compound & case & method & remark & result \\
\hline
H loss from SiHCl$_3$* to form SiCl$_3$* and H* on the Si-terminated (112) facet of tetragonal-phase WSi$_2$ already carrying 14.5 Si adatoms per nm² & supercell area of 1.24 nm² & optB88-vdW//rev-vdW-DF2 & the same calculation in rev-vdW-DF2 missed its lab check on clean surfaces' barriers; the surface itself rearranges; the search may have missed a lower arrangement of the layer & transition-state energy relative to the separately adsorbed products 2.40 eV \\
CH$_3$CH$_2$I* dissociation to C$_2$H$_5$* + I* on Br/Mo(110) with 5.3 Br atoms/nm² & supercell area of 1.12 nm² & RPBE//rev-vdW-DF2 & the layer rearranges into a higher form than its reference, and a lower one may exist & transition-state energy relative to the separately adsorbed products 1.35 eV; difference in gas-referenced transition-state energy between the covered and clean surfaces (covered − clean) 1.05 eV \\
decomposition of CH$_4$* to CH$_3$* + H* on Co/Si-terminated CoSi(100) preloaded with 6.8 CH$_3$/nm² & supercell area of 1.17 nm² & r2SCAN+rVV10//rev-vdW-DF2 & the same calculation in rev-vdW-DF2 missed its lab check on clean surfaces' barriers; the layer rearranges into a higher form than its reference, and a lower one may exist; the slab's lower magnetic state isn't used & transition-state energy relative to the separately adsorbed products 0.18 eV \\
SiH$_2$I$_2$* → SiH$_2$I* + I* on Cl-precovered, Si-terminated NiSi$_2$(111) (8.7 Cl/nm²) & supercell area of 1.15 nm² & r2SCAN+rVV10//rev-vdW-DF2 & the same calculation in rev-vdW-DF2 missed its lab check on clean surfaces' barriers; the surface itself rearranges; the layer rearranges into a higher form than its reference, and a lower one may exist; an adsorbed state may be short-lived; the barrier may be too high, as the path starts above the reactants' lowest state & transition-state energy relative to the separately adsorbed products 1.07 eV \\
SiH$_2$Cl$_2$* → SiH$_2$Cl* + Cl* on I-precovered, Si-terminated TaSi$_2$(10-12) (6.5 I/nm²) & supercell area of 1.53 nm² & RPBE//rev-vdW-DF2 & the surface itself rearranges; an adsorbed state may be short-lived; the layer rearranges into a higher form than its reference, and a lower one may exist; the search may have missed a lower arrangement of the layer & transition-state energy relative to the separately adsorbed products 0.43 eV \\
reaction SiH$_4$* → SiH$_3$* + H* on Si-terminated NbSi$_2$(10-12) precovered with 3.9 N(CH$_3$)$_2$ per nm² & supercell area of 1.53 nm² & rev-vdW-DF2 & this method missed its lab check on clean surfaces' barriers; the layer rearranges into a higher form than its reference, and a lower one may exist & transition-state energy relative to the separately adsorbed products 0.56 eV; difference in gas-referenced transition-state energy between the covered and clean surfaces (covered − clean) 0.52 eV \\
SiHCl$_3$* → SiHCl$_2$* + Cl* on δ-Ni$_2$Si(100) (b < a < c), Ni-terminated, 13.4 Si nm⁻² precoverage & supercell area of 1.05 nm² & RPBE//rev-vdW-DF2 & the surface itself rearranges & transition-state energy relative to the separately adsorbed products 2.02 eV \\
surface reaction Si$_2$H$_6$* → SiH$_3$SiH$_2$* + H* over Ru(10-15) at a Me-amd coverage of 2.4 per nm² & 1.69 nm² cell, Me-amd: N,N'-dimethylacetamidinate & r2SCAN+rVV10//rev-vdW-DF2 & the same calculation in rev-vdW-DF2 missed its lab check on clean surfaces' barriers; an adsorbate has partly split; an adsorbed state may be short-lived & transition-state energy relative to the separately adsorbed products 0.65 eV \\
AlH(CH$_3$)$_2$* → Al(CH$_3$)$_2$* + H* on Cl-precovered Al/Rh-terminated RhAl(110) (5.9 Cl/nm²) & supercell area of 1.01 nm² & optB88-vdW//rev-vdW-DF2 & the same calculation in rev-vdW-DF2 missed its lab check on clean surfaces' barriers; the layer rearranges into a higher form than its reference, and a lower one may exist & transition-state energy relative to the separately adsorbed products 0.15 eV; transition-state energy relative to the gas-phase reactant -2.04 eV \\
decomposition of SiH$_3$Cl* to SiH$_2$Cl* + H* over silicon-terminated tetragonal MoSi$_2$(112) with preadsorbed fluorine (16.9 atoms/nm²) & supercell area of 1.24 nm² & RPBE//rev-vdW-DF2 & the surface itself rearranges; the layer rearranges into a higher form than its reference, and a lower one may exist; the layer has a lower arrangement that the search missed; may include a further rebuilding of the surface & transition-state energy relative to the separately adsorbed products 1.22 eV \\
the reaction Ir(cyclo[CCHCHCHCH])* → Ir* + cyclo[CCHCHCHCH]* on Si-terminated IrSi(011) (axes b < a < c) precovered with 15.3 Si per nm² & 1.57 nm² cell & r2SCAN+rVV10//rev-vdW-DF2 & the same calculation in rev-vdW-DF2 missed its lab check on clean surfaces' barriers; the surface itself rearranges; an adsorbed state may be short-lived; the saddle has no imaginary mode on a rigid slab; the layer is metastable & transition-state energy relative to the separately adsorbed products 1.54 eV \\
CH$_3$CH$_2$I* dissociation to C$_2$H$_5$* + I* on Cl/Ir(111) with 7.8 Cl atoms/nm² & supercell area of 1.03 nm² & r2SCAN+rVV10//rev-vdW-DF2 & the same calculation in rev-vdW-DF2 missed its lab check on clean surfaces' barriers; the layer rearranges into a higher form than its reference, and a lower one may exist; the barrier may be too high, as the path starts above the reactants' lowest state; the search may have missed a lower arrangement of the layer; a lower path, on which other bonds change too, may exist & transition-state energy relative to the separately adsorbed products 2.10 eV \\
surface step Si$_3$H$_8$* → SiH$_3$SiH$_2$* + SiH$_3$* on Si-terminated C54-TiSi$_2$(111) with a preadsorbed I coverage of 5.9 nm⁻² & supercell area of 1.36 nm² & r2SCAN+rVV10//rev-vdW-DF2 & the same calculation in rev-vdW-DF2 missed its lab check on clean surfaces' barriers; the layer rearranges into a higher form than its reference, and a lower one may exist; the surface itself rearranges; the layer has a lower arrangement that the search missed & transition-state energy relative to the separately adsorbed products 1.53 eV \\
reaction Ti(N(CH3)2)2Cl2* → Ti(N(CH3)2)2Cl* + Cl* on Al-terminated Al3Ti(110) precovered with 8.6 C per nm² & supercell area of 1.4 nm² & rev-vdW-DF2 & this method missed its lab check on clean surfaces' barriers; the surface itself rearranges; the layer rearranges into a higher form than its reference, and a lower one may exist; an adsorbed state may be short-lived; the layer rearranges into a lower form than its reference; the layer has a lower arrangement that the search missed; the barrier may be too high, as the path starts above the reactants' lowest state; counts from the reactant's rearranged layer; may include a further rebuilding of the surface; the barrier may be too low, as DFT didn't follow the whole path & transition-state energy relative to the separately adsorbed products 1.42 eV \\
SiH$_3$N(CH$_3$)$_2$* → N(CH$_3$)$_2$* + SiH$_3$* reaction on Si-precovered (12.6 Si/nm²), Si-terminated RhSi(011) of MnP type with axes b < a < c & supercell area of 1.58 nm² & RPBE//rev-vdW-DF2 & the surface itself rearranges; the search may have missed a lower arrangement of the layer; DFT didn't follow the whole path & transition-state energy relative to the separately adsorbed products 1.11 eV; transition-state energy relative to the gas-phase reactant 0.78 eV \\